First-principles data

With HSE06+SOC, we obtain for hole carriers in sillenite-type Bi12TiO20 a Seebeck coefficient at 600 K (doping 1e+18 per cm³) of 710 μV/K, a Seebeck coefficient at 600 K (doping 1e+19 per cm³) of 512 μV/K, a Seebeck coefficient at 600 K (doping 1e+20 per cm³) of 316 μV/K and a Seebeck coefficient at 600 K (doping 1e+21 per cm³) of 143 μV/K.

Calculations on mobile electrons in 6R-calcium digermanide with HSE06+SOC yield a Seebeck coefficient at 600 K (doping 1e+18 per cm³) of -63 μV/K, a Seebeck coefficient at 600 K (doping 1e+19 per cm³) of -64 μV/K, a Seebeck coefficient at 600 K (doping 1e+20 per cm³) of -69 μV/K and a Seebeck coefficient at 600 K (doping 1e+21 per cm³) of -69 μV/K.

With HSE06+SOC, we obtain for electrons in PdGeSeS2 (C2/m) a Seebeck coefficient at 600 K (doping 1e+18 per cm³) of -590 μV/K, a Seebeck coefficient at 600 K (doping 1e+19 per cm³) of -393 μV/K, a Seebeck coefficient at 600 K (doping 1e+20 per cm³) of -212 μV/K and a Seebeck coefficient at 600 K (doping 1e+21 per cm³) of -97 μV/K.

Calculations on hole carriers in K2NaGaAs2 (#72) with HSE06+SOC yield a Seebeck coefficient at 600 K (doping 1e+18 per cm³) of 682 μV/K, a Seebeck coefficient at 600 K (doping 1e+19 per cm³) of 484 μV/K, a Seebeck coefficient at 600 K (doping 1e+20 per cm³) of 292 μV/K and a Seebeck coefficient at 600 K (doping 1e+21 per cm³) of 135 μV/K.

With r2SCAN+SOC, we obtain for hole carriers in NaAuTe (#194) (remark: The undoped crystal's own electrons and holes change the coefficient by 10 μV/K or more up to 10²⁰ per cm³ at 300 K, up to 10²⁰ at 600 K and up to 10²⁰ at 900 K, and the second set's often at heavier doping and lower temperature too. Those values, of which some even have their sign reversed, hang on the overlap, and on giving electrons and holes the same relaxation time. r2SCAN can close a real gap) a Seebeck coefficient at 600 K (doping 1e+18 per cm³) of -40 μV/K, a Seebeck coefficient at 600 K (doping 1e+19 per cm³) of -33 μV/K, a Seebeck coefficient at 600 K (doping 1e+20 per cm³) of 29 μV/K and a Seebeck coefficient at 600 K (doping 1e+21 per cm³) of 58 μV/K.

Calculations on mobile electrons in monoclinic germanium monophosphide with r2SCAN+SOC (remark: The undoped crystal's own electrons and holes change the coefficient by 10 μV/K or more up to 10¹⁹ per cm³ at 900 K, and the second set's often at heavier doping and lower temperature too. Those values hang on the gap, and on giving electrons and holes the same relaxation time. r2SCAN usually makes a gap too narrow. HSE06 gives these bands a gap of 1.10 eV) yield a Seebeck coefficient at 600 K (doping 1e+18 per cm³) of -620 μV/K, a Seebeck coefficient at 600 K (doping 1e+19 per cm³) of -429 μV/K, a Seebeck coefficient at 600 K (doping 1e+20 per cm³) of -247 μV/K and a Seebeck coefficient at 600 K (doping 1e+21 per cm³) of -116 μV/K.

Calculations on hole carriers in Cu2CdGeTe2S2 (#42) with r2SCAN+SOC (remark: The undoped crystal's own electrons and holes change the coefficient by 10 μV/K or more up to 10¹⁸ per cm³ at 300 K, up to 10¹⁹ at 600 K and up to 10²⁰ at 900 K, and the second set's often at heavier doping and lower temperature too. Those values, of which some even have their sign reversed, hang on the gap, and on giving electrons and holes the same relaxation time. r2SCAN usually makes a gap too narrow. HSE06 gives these bands a gap of 0.72 eV) yield a Seebeck coefficient at 600 K (doping 1e+18 per cm³) of -62 μV/K, a Seebeck coefficient at 600 K (doping 1e+19 per cm³) of 218 μV/K, a Seebeck coefficient at 600 K (doping 1e+20 per cm³) of 252 μV/K and a Seebeck coefficient at 600 K (doping 1e+21 per cm³) of 113 μV/K.

With HSE06+SOC, we obtain for electrons in LiBO2 (I-42d) a Seebeck coefficient at 600 K (doping 1e+18 per cm³) of -500 μV/K, a Seebeck coefficient at 600 K (doping 1e+19 per cm³) of -304 μV/K and a Seebeck coefficient at 600 K (doping 1e+20 per cm³) of -128 μV/K.

Calculations on hole carriers in Y2MgTe4 (#12) with r2SCAN+SOC (remark: The undoped crystal's own electrons and holes change the coefficient by 10 μV/K or more up to 10¹⁸ per cm³ at 900 K, and the second set's often at heavier doping and lower temperature too. Those values hang on the gap, and on giving electrons and holes the same relaxation time. r2SCAN usually makes a gap too narrow. HSE06 gives these bands a gap of 1.25 eV) yield a Seebeck coefficient at 600 K (doping 1e+18 per cm³) of 555 μV/K, a Seebeck coefficient at 600 K (doping 1e+19 per cm³) of 360 μV/K, a Seebeck coefficient at 600 K (doping 1e+20 per cm³) of 188 μV/K and a Seebeck coefficient at 600 K (doping 1e+21 per cm³) of 61 μV/K.

Calculations on mobile electrons in CaMgSn (#62) with r2SCAN+SOC (remark: The undoped crystal's own electrons and holes change the coefficient by 10 μV/K or more up to 10²⁰ per cm³ at 300 K, up to 10²⁰ at 600 K and up to 10²⁰ at 900 K, and the second set's often at heavier doping and lower temperature too. Those values hang on the overlap, and on giving electrons and holes the same relaxation time. r2SCAN can close a real gap. HSE06 gives these bands no gap) yield a Seebeck coefficient at 600 K (doping 1e+18 per cm³) of -40 μV/K, a Seebeck coefficient at 600 K (doping 1e+19 per cm³) of -46 μV/K, a Seebeck coefficient at 600 K (doping 1e+20 per cm³) of -91 μV/K and a Seebeck coefficient at 600 K (doping 1e+21 per cm³) of -87 μV/K.

Calculations on mobile electrons in Mg2PtSi (#194) with HSE06+SOC yield a Seebeck coefficient at 600 K (doping 1e+18 per cm³) of 2 μV/K, a Seebeck coefficient at 600 K (doping 1e+19 per cm³) of 2 μV/K, a Seebeck coefficient at 600 K (doping 1e+20 per cm³) of 2 μV/K and a Seebeck coefficient at 600 K (doping 1e+21 per cm³) of 1 μV/K.

With r2SCAN+SOC, we obtain for electrons in DyCuW2O8 (P-1) (remark: The undoped crystal's own electrons and holes change the coefficient by 10 μV/K or more up to 10¹⁸ per cm³ at 900 K, and the second set's often at heavier doping and lower temperature too. Those values hang on the gap, and on giving electrons and holes the same relaxation time. r2SCAN usually makes a gap too narrow. In the DFT code and without spin-orbit coupling, HSE06 gives these bands a gap of 2.37 eV) a Seebeck coefficient at 600 K (doping 1e+18 per cm³) of -707 μV/K, a Seebeck coefficient at 600 K (doping 1e+19 per cm³) of -509 μV/K, a Seebeck coefficient at 600 K (doping 1e+20 per cm³) of -312 μV/K and a Seebeck coefficient at 600 K (doping 1e+21 per cm³) of -128 μV/K.